Ru4Sn4Sr3 (I-43m)
functional: DFT (r2SCAN)
imaginary part of the interband dielectric function at 3 eV: 14
imaginary part of the interband dielectric function at 5 eV: 5.7

Ir2Mg2Si (C2/c)
functional: DFT (r2SCAN)
imaginary part of the interband dielectric function at 0.5 eV: 57
imaginary part of the interband dielectric function at 0.75 eV: 41
imaginary part of the interband dielectric function at 1 eV: 45
imaginary part of the interband dielectric function at 1.25 eV: 27
imaginary part of the interband dielectric function at 1.5 eV: 19
imaginary part of the interband dielectric function at 2 eV: 14

Zr2Cu2Al3 (Cmcm)
functional: DFT (r2SCAN)
imaginary part of the interband dielectric function at 0.5 eV: 46
imaginary part of the interband dielectric function at 0.75 eV: 47
imaginary part of the interband dielectric function at 1 eV: 39
imaginary part of the interband dielectric function at 1.25 eV: 33
imaginary part of the interband dielectric function at 1.5 eV: 30
imaginary part of the interband dielectric function at 2 eV: 16

CLaMoSi2W (Pmmm)
functional: DFT (r2SCAN)
imaginary part of the interband dielectric function at 3 eV: 15
imaginary part of the interband dielectric function at 5 eV: 9.8

Ag2Au3Cu3 (Immm)
functional: DFT (r2SCAN)
imaginary part of the interband dielectric function at 0.5 eV: 55
imaginary part of the interband dielectric function at 0.75 eV: 42
imaginary part of the interband dielectric function at 1 eV: 14
imaginary part of the interband dielectric function at 1.25 eV: 6.2
imaginary part of the interband dielectric function at 1.5 eV: 3.4
imaginary part of the interband dielectric function at 2 eV: 5.7

CdRuY4 (F-43m)
functional: DFT (r2SCAN)
imaginary part of the interband dielectric function at 0.5 eV: 60
imaginary part of the interband dielectric function at 0.75 eV: 39
imaginary part of the interband dielectric function at 1 eV: 38
imaginary part of the interband dielectric function at 1.25 eV: 36
imaginary part of the interband dielectric function at 1.5 eV: 24
imaginary part of the interband dielectric function at 2 eV: 22

Ti3Ni2Rh (P4/mmm)
functional: DFT (r2SCAN)
imaginary part of the interband dielectric function at 0.5 eV: 79
imaginary part of the interband dielectric function at 0.75 eV: 72
imaginary part of the interband dielectric function at 1 eV: 45
imaginary part of the interband dielectric function at 1.25 eV: 27
imaginary part of the interband dielectric function at 1.5 eV: 18
imaginary part of the interband dielectric function at 2 eV: 9.8

ordered Cu3In0.5Al0.5 (Pmm2)
functional: DFT (r2SCAN)
imaginary part of the interband dielectric function at 0.5 eV: 47
imaginary part of the interband dielectric function at 0.75 eV: 34
imaginary part of the interband dielectric function at 1 eV: 17
imaginary part of the interband dielectric function at 1.25 eV: 9.2
imaginary part of the interband dielectric function at 1.5 eV: 5.7
imaginary part of the interband dielectric function at 2 eV: 3.0

Sb4Te7Y (P-3m1)
functional: r2SCAN+rVV10
imaginary part of the interband dielectric function at 3 eV: 21
imaginary part of the interband dielectric function at 5 eV: 4.6

Cu2SrY (P4/mmm)
functional: DFT (r2SCAN)
imaginary part of the interband dielectric function at 3 eV: 9.4
imaginary part of the interband dielectric function at 5 eV: 5.5

Al4La2PdPt3 (P-4m2)
functional: DFT (r2SCAN)
imaginary part of the interband dielectric function at 3 eV: 6.0
imaginary part of the interband dielectric function at 5 eV: 7.5

Ir2SnZr (P6_3/mmc)
functional: DFT (r2SCAN)
imaginary part of the interband dielectric function at 3 eV: 20
imaginary part of the interband dielectric function at 5 eV: 9.5

Y2Zr (I4/mmm)
functional: DFT (r2SCAN)
imaginary part of the interband dielectric function at 3 eV: 10
imaginary part of the interband dielectric function at 5 eV: 4.8

HfZrAg6 (Pmm2)
functional: DFT (r2SCAN)
imaginary part of the interband dielectric function at 3 eV: 9.7
imaginary part of the interband dielectric function at 5 eV: 8.8

C12La21Mn8Sn7 (Fm-3m)
functional: DFT (r2SCAN)
imaginary part of the interband dielectric function at 0.5 eV: 38
imaginary part of the interband dielectric function at 0.75 eV: 25
imaginary part of the interband dielectric function at 1 eV: 18
imaginary part of the interband dielectric function at 1.25 eV: 15
imaginary part of the interband dielectric function at 1.5 eV: 17
imaginary part of the interband dielectric function at 2 eV: 15

ZnZr5 (Cmmm)
functional: DFT (r2SCAN)
imaginary part of the interband dielectric function at 3 eV: 15
imaginary part of the interband dielectric function at 5 eV: 6.8

ordered Hf0.5Zr2.5In2 (P4/mmm)
functional: DFT (r2SCAN)
imaginary part of the interband dielectric function at 0.5 eV: 47
imaginary part of the interband dielectric function at 0.75 eV: 31
imaginary part of the interband dielectric function at 1 eV: 23
imaginary part of the interband dielectric function at 1.25 eV: 22
imaginary part of the interband dielectric function at 1.5 eV: 23
imaginary part of the interband dielectric function at 2 eV: 17

CS3Ti3 (P2_1/m)
functional: DFT (r2SCAN)
imaginary part of the interband dielectric function at 0.5 eV: 10
imaginary part of the interband dielectric function at 0.75 eV: 11
imaginary part of the interband dielectric function at 1 eV: 20
imaginary part of the interband dielectric function at 1.25 eV: 19
imaginary part of the interband dielectric function at 1.5 eV: 14
imaginary part of the interband dielectric function at 2 eV: 13

IrPdY2 (Fm-3m)
functional: DFT (r2SCAN)
imaginary part of the interband dielectric function at 0.5 eV: 15
imaginary part of the interband dielectric function at 0.75 eV: 30
imaginary part of the interband dielectric function at 1 eV: 23
imaginary part of the interband dielectric function at 1.25 eV: 22
imaginary part of the interband dielectric function at 1.5 eV: 25
imaginary part of the interband dielectric function at 2 eV: 13

Br6CuFr2Tl (Fm-3m)
functional: r2SCAN+rVV10
imaginary part of the interband dielectric function at 0.5 eV: 10
imaginary part of the interband dielectric function at 0.75 eV: 11
imaginary part of the interband dielectric function at 1 eV: 9.2
imaginary part of the interband dielectric function at 1.25 eV: 7.5
imaginary part of the interband dielectric function at 1.5 eV: 6.0
imaginary part of the interband dielectric function at 2 eV: 0.81

AsMnPd4Pt (P4/mmm)
functional: DFT (r2SCAN)
imaginary part of the interband dielectric function at 3 eV: 12
imaginary part of the interband dielectric function at 5 eV: 5.5

GaPdTm (Pnma)
functional: DFT (r2SCAN)
imaginary part of the interband dielectric function at 0.5 eV: 76
imaginary part of the interband dielectric function at 0.75 eV: 60
imaginary part of the interband dielectric function at 1 eV: 34
imaginary part of the interband dielectric function at 1.25 eV: 24
imaginary part of the interband dielectric function at 1.5 eV: 20
imaginary part of the interband dielectric function at 2 eV: 14

Mg6RhAg (I4/mmm)
functional: DFT (r2SCAN)
imaginary part of the interband dielectric function at 3 eV: 8.8
imaginary part of the interband dielectric function at 5 eV: 2.2

MoSc4Si3 (I4/mcm)
functional: DFT (r2SCAN)
imaginary part of the interband dielectric function at 3 eV: 16
imaginary part of the interband dielectric function at 5 eV: 8.2